Calculated properties

| Compound | Space group | System | Theory | Electron affinity χ [eV] |
|---|---|---|---|---|
| barium tetrafluorostannate | No. 129 | 2D form, 1 layer | PBEsol | 1.45 |